Calculated properties

Formula	Space group	System	Theory	Remark	Result
cubic molybdenum	Im-3m, no. 229	pair of substitutional manganese (replacing molybdenum) and interstitial hydrogen atoms, supercell of 108 sites, pair distance 2.80 Å, 2 shared host neighbours, H with 4 neighbouring Mo	DFT (r2SCAN)	the functionals find different magnetic states; this functional magnetizes the host in some of these cells, perhaps spuriously	magnetic moment of Mn 3.51 μB; magnetic moment of H 0.00 μB
amorphous In-Zn mixed oxide with a molar In-to-Zn ratio of 5:1	-	O atom (bonded to 3 In at 2.09 to 2.13 Å) (the higher in coupling of 2 such), melt-quench model no. 6, without defects	LAK on r2SCAN geometries	such values missed their lab check; a learned potential made the glass	quadrupole coupling C_Q of ¹⁷O 5.21 MHz
rutile tin dioxide	P42/mnm, no. 136	Zn_Sn center, spin-polarized, total moment 2 μB at charge state 0 and 1 μB at charge state -1	DD-r2SCAN	the same atoms are lower as another defect; the carrier changes its orbital on the way; from an extrapolated curve; such barriers missed their lab check, and real ones can be far lower	classical capture barrier from the configuration-coordinate curves (hole capture at charge -1) 0.03 eV
interstitial H near the interface of amorphous Al2O3 on amorphous Si3N4	-	4.6 Å into the amorphous Al2O3 from interface 1, bonded to 1 O at charge +1, bonded to 1 Al at charge -1	hybrid DFT (HSE06)	one site in one model	net spin moment (charge state -1) 0.00 μB; length of the H atom's shortest bond, to Al (charge state -1) 1.574 Å; intrinsic atomic orbital (IAO) charge of the H atom (charge state -1) -0.25 e
gas-phase formation of IrH2F4 and BH2F from IrHF5 and BH3 via ligand exchange	-	-	r2SCAN-D4 on a saddle from the learned potential OrbMol-v2	not checked against measurements; DFT didn't confirm this saddle; strong spin-orbit coupling is left out	transition-state electronic energy relative to the separated reactants (doublet path) 50.5 kJ/mol
a shorted capacitor of wurtzite Al0.67Sc0.33N (0001) between Ti-ended TiN(111) electrodes	-	8 cation planes thick, ordered alloy with zigzag chains of the rarer cation, rock-salt TiN strained to fit the film, abrupt single-domain model, with 1/3 H added for each outermost cation at its top interface, polarized away from the top interface, planes counted from the interface that the polarization points away from	r2SCAN+rVV10	not checked against measurements; the electrode is strained by up to 5.6%	out-of-plane polar cation-anion offset in cation plane 7 0.53 Å; out-of-plane polar cation-anion offset in cation plane 8 0.57 Å
amorphous In-Zn mixed oxide with a molar In-to-Zn ratio of 1:5	-	Zn atom (bonded to 4 O; 2.94 Å from the defect) at interstitial H (charge +1; as a hydroxyl; nearest metals Zn at 2.3 Å, Zn at 2.4 Å, Zn at 2.6 Å, Zn at 2.7 Å and Zn at 2.8 Å)	DFT (r2SCAN)	not checked against measurements; a learned potential made the glass; includes a lasting rearrangement of the glass; without the cell's charged background, about 0.2 eV higher per unit of positive charge; with the core hole its sign may differ	initial-state Zn 1s binding-energy shift (relative to its element's mean in the defect-free film) 0.11 eV; initial-state Zn 1s binding-energy shift (relative to the same atom without the defect) -0.12 eV
cleavage of the Si–O bond in the Al silicate model cluster SiF3-OAl(OH)2(H2O) by aqueous HF	-	3 additional explicit water molecules, 1 M etchant, associative mechanism	LC-ωPBE-D3(BJ)/SMD//B3LYP-D4	this method missed its lab check; includes the metal's uptake of water; the metal may hold too few waters; forms with a further bridge, which can be much lower, were left out	Gibbs energy of the reactant complex relative to the separated reactants (25 °C) -17.0 kJ/mol; Gibbs energy of the first transition state relative to the separated reactants (Si-F forms, 25 °C) 2.2 kJ/mol; Gibbs energy of the first intermediate relative to the separated reactants (adduct, 25 °C) -23.2 kJ/mol; Gibbs energy of the second transition state relative to the separated reactants (H transfer, 25 °C) -7.9 kJ/mol; Gibbs energy of the second intermediate relative to the separated reactants (adduct, 25 °C) -10.2 kJ/mol; Gibbs energy of the third transition state relative to the separated reactants (Si-O forms, 25 °C) 16.4 kJ/mol
180° domain wall on (010) in ferroelectric orthorhombic Pca2_1 Hf0.5Zr0.5O2 with Fe substituted for Hf at the wall	-	X2^- mode changes sign across the DW, polar layers unshifted (locally Pbca), [001] layered cation ordering, q = -1, site (0, 0, 0) in the nonpolar reference cell, 1 defect/53 Å² of DW, DW motion by O shifts across the cation plane	LDA on r2SCAN+rVV10 geometries	not checked against measurements	barrier for the same area of wall without the defect 0.766 eV
m-hafnium oxide	-	nearest-neighbor W_Hf–Ca_Hf pair, charge -2, spin 1, about C1 symmetry, nucleus: Hf with 7 O at 2.06 to 2.25 Å, 3.41 Å from the atom with the most spin	hybrid DFT (HSE06)	hardly checked against measurements for such a metal; the isotropic part lacks core polarization	principal ¹⁷⁷Hf hyperfine value (smallest in size) 6.65 MHz; principal ¹⁷⁷Hf hyperfine value (middle in size) 7.12 MHz; principal ¹⁷⁷Hf hyperfine value (largest in size) 7.50 MHz
amorphous In-Ga-Zn oxide (In:Ga:Zn = 1:1:2)	-	O atom (bonded to 1 In and 2 Zn; to 2 In and 2 Zn without the defect; 3.66 Å from the defect) at an O vacancy (charge +2; the missing O was bonded to 2 In and 2 Zn; nearest metals Zn at 2.3 Å, In at 2.3 Å, In at 2.4 Å, Zn at 2.9 Å and Zn at 3.2 Å)	DFT (r2SCAN)	not checked against measurements; a learned potential made the glass; includes a lasting rearrangement of the glass; without the cell's charged background, about 0.2 eV higher per unit of positive charge; with the core hole its sign may differ	initial-state O 1s binding-energy shift (relative to its element's mean in the defect-free film) -0.21 eV; initial-state O 1s binding-energy shift (relative to the same atom without the defect) -0.24 eV
β-Si3N4(0001) with respective OH and NH surface densities of 6.0 and 6.0 nm⁻²	-	reaction O-H* + InMe3 → O-InMe2* + CH4 (first ligand exchange), slab area 1.50 nm² per cell	transition-state theory on rev-vdW-DF2//r2SCAN+rVV10	r2SCAN+rVV10 missed its lab check on barriers	log10 of the rate of crossing the barrier in s⁻¹ (from the gas at 1 Torr, per free site, 100 °C) 3.5; log10 of the rate of crossing the barrier in s⁻¹ (from the gas at 1 Torr, per free site, 200 °C) 3.0; log10 of the rate of crossing the barrier in s⁻¹ (from the gas at 1 Torr, per free site, 300 °C) 2.6; log10 of the rate of crossing the barrier in s⁻¹ (from the gas at 1 Torr, per free site, 400 °C) 2.5; log10 of the rate constant of crossing the barrier in s⁻¹ (from the adsorbed state, 100 °C) 7.7; log10 of the rate constant of crossing the barrier in s⁻¹ (from the adsorbed state, 200 °C) 8.9
bare Cu(110) surface	-	Zn atom (in C2H5Zn; bonded to C, and to 5 Cu of the surface) of the adsorbed product of the step ZnEt2 → ZnEt* + Et*, adsorption density 0.93 nm⁻²	r2SCAN on r2SCAN+rVV10 geometries	the product may have lower forms	Bader charge of Zn (ground state) 0.42 e; Bader charge of Zn (with the core hole, counting its charge) 0.70 e; adsorbate's gain of Bader electrons with the core hole (which overstates the charge transfer) 0.78
reaction Al(dmap)I* → Al(dmap)* + I* on Al/Cu-terminated θ-CuAl2(101)	-	dmap: 1-dimethylamino-2-propoxide	r2SCAN+rVV10//rev-vdW-DF2	the same calculation in rev-vdW-DF2 missed its lab check	activation barrier from the adsorbed reactant 0.35 eV
amorphous In2O3	-	In atom (bonded to 5 O; 3.52 Å from the defect) at an O vacancy holding one H (charge +1; as H on metal; the missing O was bonded to 4 In; nearest metals In at 2.3 Å, In at 2.4 Å, In at 2.5 Å, In at 2.6 Å and In at 3.5 Å)	DFT (r2SCAN)	such values missed their lab check, which had only other elements; a learned potential made the glass	quadrupole coupling C_Q of ¹¹⁵In 246 MHz; field-gradient asymmetry η 0.08
gaseous ZrCl(OMe)2	-	name: chlorodimethoxozirconium	binary-encounter-Bethe (BEB) theory on G0W0 levels//ωB97X-D3(BJ)	not checked against measurements	total electron-impact ionization cross section at 8 eV 0.237 Å²; total electron-impact ionization cross section at 10 eV 0.594 Å²; total electron-impact ionization cross section at 12 eV 1.30 Å²; total electron-impact ionization cross section at 15 eV 3.45 Å²; total electron-impact ionization cross section at 20 eV 7.33 Å²; total electron-impact ionization cross section at 30 eV 12.7 Å²
monoclinic ZrO2	P21/c	Ca on Zr's site next to a vacancy of O, charge +1, spin 1/2, on the O site with 3 Zr at a mean 2.09 Å, about C1 symmetry, nucleus: O with 3 Zr at 2.05 to 2.22 Å, 2.53 Å from the atom with the most spin	hybrid DFT (HSE06)	this charge is never the stable one	isotropic ¹⁷O hyperfine coupling a -19.4 MHz; axial ¹⁷O hyperfine coupling b (A∥ = a + 2b) -16.3 MHz; quadrupole coupling eQVzz/h of ¹⁷O -1.82 MHz; field-gradient asymmetry η 0.72; net spin on the atom (in its Voronoi cell) 0.095 electrons; net s spin on the atom (in its PAW sphere) 0.003 electrons
(2×1)-reconstructed germanium (100) surface with one chlorine atom bonded to each dimer atom	-	recoil ejection of Ge from the surface, surface-normal outward recoil, Er = 10.42 eV, Ge with 4 Ge-Ge bonds to the surface, 3.28 Å below the topmost atom, lateral cell 1.28 nm², 0 K, one trajectory	r2SCAN molecular dynamics	-	kinetic energy of the Ge along the normal (at 283.16 fs) 0.37 eV
Al(CH3CH(CH2)CH3)(dmap) adsorbed on Al/Cu-terminated η2-CuAl(001) (axes b < c < a)	-	dmap: 1-dimethylamino-2-propoxide	rev-vdW-DF2	-	shortest bond from adsorbate Al to surface Al 2.56 Å; shortest bond from adsorbate O to surface Al 1.90 Å; Al-C bond length within the adsorbate 2.00 Å; longest C-C bond length within the adsorbate 1.54 Å; Al-O bond length within the adsorbate 1.88 Å; C-O bond length within the adsorbate 1.45 Å
Al2SiO5 in non-crystalline form	-	reaction Al-O + HBr → Al-Br + H-O of one molecule with one Al-O bond, a single bond of length 2.09 Å selected for low TS energy, target Al bound to 5 O, departing O bound to 1 Si plus 2 Al at 92° and 132° from the bond	r2SCAN on r2SCAN+rVV10 geometries	not checked against measurements; a learned potential made the glass; the search is unsure in glasses with a metal	energy of the molecule beside the bond before it reacts (relative to the free gas and the empty glass) -0.24 eV
Ag interstitial near the amorphous HfO2/amorphous InGaZn4O7 interface	-	interface 2, 3.7 Å into a-InGaZn4O7, charge +5: bonded to 4 O, charge +1: bonded to 3 O + 3 Zn	hybrid DFT (HSE06)	one site in one model; the glass itself may hold the carrier; includes a wider rearrangement of the stack; involves a charge at which the stack's own anions bond to each other; the defect moves or rebonds away from this site; not converged with the cell's size; its depth differs with its charge; includes rebonding	mass-weighted displacement ΔQ between the charge states (+5/+3) 15.4 amu^½ Å
the reaction HCHO* → CH2* + O* on Ru(0001) precovered with 9.8 CO per nm²	-	1.02 nm² cell	harmonic transition-state theory on optB88-vdW//rev-vdW-DF2	the same calculation in rev-vdW-DF2 missed its lab check on clean surfaces' barriers	log10 of the forward rate constant in s⁻¹ (200 °C) 0.8; log10 of the forward rate constant in s⁻¹ (300 °C) 2.8; log10 of the forward rate constant in s⁻¹ (400 °C) 4.2; log10 of the backward rate constant in s⁻¹ (300 °C, per site at unit coverages) -2.6
HfO2/SiO2 on Si(001) (model 2)	-	Si atom (bonded to 1 F at 1.60 Å, 1 O at 1.63 Å and 2 Si at 2.33 Å; bonded to the added F; 0.6 Å into the Si from the Si/SiO2 interface at the channel's upper face) at a Si dangling bond (backed by two Si and one O) with added F (charge 0; 0.1 Å into the amorphous SiO2 from the Si/SiO2 interface at the channel's upper face) in a stack	PBEsol ΔSCF on HSE06 geometries	atoms' shifts narrowly missed their lab check; one small model of the interface; the frozen core made Si's shifts 12% too large in test molecules	core-level Si 2p binding-energy shift (relative to the same atom without the defect) 0.76 eV; initial-state part of the Si 2p shift (relative to the same atom without the defect) 0.62 eV; final-state (screening) part of the Si 2p shift (relative to the same atom without the defect) 0.14 eV
unfunctionalized RuAl(110)	-	ordered monolayer of the amine C18H39N (R-NH2 → RNH2*, R = octadecyl), 5.32 × 10¹⁴ molecules/cm², 2 per cell	BEEF-vdW on rev-vdW-DF2 geometries	not checked against measurements; r2SCAN+rVV10's magnetism here may be an artefact	reaction energy per molecule (from the uncoated surface and the gas, negative if favourable) -1.60 eV; work function of the uncoated surface 4.91 eV
amorphous InGaZnO4 with 6.9 OH per nm²	-	band of the Ga-O stretch of OH bonded to Ga (the higher in wavenumber of 2 such; one mode per cell) at the reacting site before the step O-H* + AlMe3 → O-AlMe2* + CH4, 1.2 nm² cell	DFT (PBEsol)	such values missed their lab check in r2SCAN+rVV10; one small patch, and a learned potential made the glass	harmonic wavenumber 669 cm-1
α-cristobalite SiO2(101) with 4.9 single silanols per nm²	-	reaction O-H* + CoCl2(tmeda) → O-CoCl(tmeda)* + HCl (first ligand exchange; tmeda = tetramethylethylenediamine), 1.63 nm² cell	r2SCAN+rVV10	-	length of the new Co-O bond in the product 1.87 Å
GaN	P63mc	ordered alloy with Sc on 1 of 8 Ga sites, wurtzite structure, neutral Ga7ScN8 cell of symmetry P3m1, in tension along [0001], other stresses relaxed	HSE06 on r2SCAN geometries	on a coarse k-mesh that may miss the band edges	band gap (from the highest filled to the lowest empty level, so zero if the guest adds carriers, at r2SCAN's highest stress) 2.10 eV
amorphous Ga2O3	-	Ga atom (bonded to 4 O; 3.60 Å from the defect) at an O vacancy (charge +2; the missing O was bonded to 3 Ga; nearest metals Ga at 1.9 Å, Ga at 2.2 Å, Ga at 2.9 Å, Ga at 3.0 Å and Ga at 3.2 Å)	HSE06 on r2SCAN geometries	such values missed their lab check; a learned potential made the glass; includes a lasting rearrangement of the glass	quadrupole coupling C_Q of ⁷¹Ga 11.8 MHz
amorphous In-Ga oxide (In:Ga = 1:5)	-	O atom (bonded to 3 Ga at 1.80 to 1.89 Å), defect-free, quenched sample 8	LAK on r2SCAN geometries	such values missed their lab check; a learned potential made the glass	quadrupole coupling C_Q of ¹⁷O 4.15 MHz
clean (110)-oriented In0.5Ga0.5As surface	-	surface Ga atom (bonded to 3 As, and to O of the adsorbate; 0.6 Å below the adsorbate-free surface's top heavy atom) beside intact adsorbed acetic acid, adsorption density 0.69 nm⁻²	r2SCAN on r2SCAN+rVV10 geometries	the alloy is an ordered stand-in	Bader charge of Ga (ground state) 0.88 e; Bader charge of Ga (with the core hole, counting its charge) 0.84 e
ordered Hf0.5Zr0.5O2	Pc, no. 7	nearest-neighbor Y_Hf–W_Hf pair, polar orthorhombic phase, Hf and Zr in alternate (001) planes, charge 0, spin 1/2, about C1 symmetry, nucleus: Zr with 7 O at 2.03 to 2.27 Å, 3.49 Å from the atom with the most spin	PBEsol on HSE06 geometries	hardly checked against measurements for such a metal; the isotropic part is numerically unsure by about 3 MHz; the isotropic part lacks core polarization	isotropic ⁹¹Zr hyperfine coupling a -9.47 MHz
cubic Y2O3	Ia-3	Ge on Y's site next to a vacancy of O, charge +3, on the Y site with 6 O at 2.25 to 2.33 Å, atom: O with 1 Ge at 1.81 Å and 3 Y at 2.37 to 2.72 Å, 1.8 Å from the defect	HSE06 ΔSCF on r2SCAN geometries	such values missed their lab check	core-level O 1s binding-energy shift (relative to the perfect crystal) 1.95 eV